PBEsol run on a single Ag adatom on Rh(111) finished: distance to the nearest Rh atom (at its lowest site) = 2.68 Å, height above the clean surface's outermost atom (at its lowest site) = 2.17 Å, Bader charge (at its lowest site) = 0.12 e, magnitude of its Hirshfeld spin moment (at its lowest site) = 0.00 μB, energy in the hcp hollow less that in the fcc hollow = 0.028 eV